Simulation summary

InAl2BSb4 in R3m
functional: PBEsol
average DOS within approximately ±0.2 eV of the Fermi level: 0.071 states/eV per atom
shear modulus (VRH average): 27.07 GPa
VRH-averaged elastic modulus E: 69.83 GPa
elastic modulus C$_{11}$: 88.56 GPa
elastic modulus C$_{12}$: 37.47 GPa
elastic modulus C$_{13}$: 32.63 GPa

Cu$_2$SnTe$_3$ in Imm2
functional: LDA
remark: doubtful: it includes the strain energy of another functional's geometry
formation energy from the elements: -0.1 eV atom⁻¹
experiment: Cu2SnTe3 (phase not stated): formation enthalpy -118.7 kJ/mol (298 K, EMF)